{"formula": "Co4SiGe3", "sg": "R3", "xc": "MACE-MPA-0 (machine-learned potential)", "compression modulus [GPa]": 181}
{"formula": "Cu4CoIrMoW", "sg": "Amm2", "case": "+1% biaxial strain in the (001) plane, other dimensions held", "xc": "DFT (r2SCAN)", "mean nearest-neighbour (NN) spacing [Å]": 2.502, "minimum first-shell distance around Mo [Å]": 2.491, "longest Mo bond length in the first coordination shell [Å]": 2.751}
{"formula": "HgCdMgS3", "sg": "P3m1", "xc": "DFT (PBEsol)", "E_f [eV/atom]": -0.74}
{"formula": "Zr3Sn2CGe4", "sg": "Imm2", "xc": "PET-OMAD-S (machine-learned potential)", "lowest optical phonon frequency at Γ (imaginary shown as negative) [cm^-1]": -64.53}
{"formula": "BP", "sg": "P63/mmc", "xc": "rVV10", "elastic stiffness c44 [GPa]": 6.08, "Poisson's ratio (Voigt–Reuss–Hill average)": 0.230, "expt.": "BP (F-43m): Poisson's ratio = 0.19"}
{"formula": "Cd4S3Se", "sg": "Cm", "case": "at 6 GPa", "xc": "GLLB-SC", "theoretical band gap [eV]": 2.20}
{"formula": "Cu2KRbO4", "sg": "Amm2", "case": "-1.6% biaxial strain in the (001) plane", "xc": "MACE-MPA-0+D3(BJ) (machine-learned potential)", "remark": "doubtful: it relaxed to a cell whose proportions differ from the given one's by over 8%", "strain energy per atom [meV per atom]": 2.737, "average in-plane stress (tensile positive) [GPa]": -1.544}
{"formula": "Sn3Zn2HgP6", "sg": "P-4m2", "case": "-2% biaxial strain in the (110) plane", "xc": "PW91", "strain energy per atom [meV per atom]": 5.837, "average in-plane stress (tensile positive) [GPa]": -1.959}
{"formula": "Zn7Mg", "sg": "P-6m2", "xc": "PET-OMat-S (machine-learned potential)", "remark": "without LO-TO splitting", "highest-frequency Γ mode without LO–TO splitting [cm^-1]": 272}
{"formula": "Pt2GdGe", "sg": "Pnma", "xc": "PBE+U", "volume per atom [Å^3/atom]": 18.9}
{"formula": "CdSnO2", "sg": "Cm", "xc": "DFT-LDA", "volume per atom [Å^3/atom]": 14.8}
{"formula": "Co6TaTi", "sg": "P4/mmm", "case": "+1.2% uniaxial strain along [100]", "xc": "DFT-LDA", "D(E) averaged from about 0.2 eV below to about 0.2 eV above E_F [states/eV per atom]": 1.102, "strain energy per atom [meV per atom]": 1.118, "σ (uniaxial, tension positive) [GPa]": 2.812}